First-principles data

compound & symmetry & theory & G-modulus [GPa] & Young's modulus E [GPa] & lab value \\
\hline
Ba2Nb2O5N & Pm & r2SCAN meta-GGA & 105 & 264 & - \\
cadmium manganese telluride (CdMnTe2) & No. 115 & r²SCAN+rVV10 & 13 & 35 & - \\
NaZnIn2P3O12 & No. 15 & r2SCAN meta-GGA & 44 & 113 & - \\
V2TaHfNaGe2O & No. 129 & r2SCAN meta-GGA & 54 & 142 & - \\
magnesium tantalum nitride (Mg2TaN3) & No. 15 & r2SCAN meta-GGA & 161 & 384 & - \\
chromium hafnium nitride (CrHf2N4) & No. 227 & r2SCAN meta-GGA & 124 & 315 & - \\
La9C48O8 & No. 164 & r²SCAN+rVV10 & 79 & 195 & - \\
Mn4Li2KRbAs4 & No. 8 & r2SCAN meta-GGA & 15 & 37 & - \\
niobium cobalt germanide (Nb2Co3Ge) & No. 194 & r2SCAN meta-GGA & 95 & 246 & - \\
magnesium aluminum vanadium oxide (Mg3AlV8O16) & No. 115 & r2SCAN meta-GGA & 71 & 188 & - \\
erbium zinc silicide (Er3Zn4Si4) & No. 42 & r2SCAN meta-GGA & 38 & 101 & - \\
KHf12B16Bi7 & R3m & r²SCAN+rVV10 & 46 & 112 & - \\
RbPtGa4Ge2 & P4/mmm & r²SCAN+rVV10 & 15 & 43 & - \\
Mn2Co5Si12 & I4/mmm & r2SCAN meta-GGA & 83 & 212 & - \\
Th-Rh-In compound ThRh2In & No. 194 & r2SCAN meta-GGA & 31 & 86 & - \\
GdGe16PTe30 & P1 & r²SCAN+rVV10 & 10 & 26 & - \\
Zr-Ir-Al compound Zr2IrAl3 & No. 166 & r2SCAN meta-GGA & 99 & 245 & - \\
scandium zirconium nitride (Sc2ZrN3) & No. 139 & r2SCAN meta-GGA & 176 & 422 & - \\
MgPt3 & P63/mmc & r2SCAN meta-GGA & 74 & 197 & - \\
TcWTa14Ba8O48 & No. 5 & r2SCAN meta-GGA & 39 & 102 & - \\
Cs2HfO3 & Cmce & r2SCAN meta-GGA & 12 & 32 & - \\
lithium aluminum sulfide (Li8Al2S7) & No. 2 & r2SCAN meta-GGA & 20 & 49 & - \\
Al2Li3SbTe2Br2 & No. 119 & r²SCAN+rVV10 & 14 & 36 & - \\
NaCl-type AgI & - & r²SCAN+rVV10 & 13 & 36 & AgI (wurtzite, P63mc): shear modulus = 4.39 GPa (298 K, Hill average of measured single-crystal constants, ultrasonic pulse); AgI (β, P63mc): Young's modulus = 12 GPa \\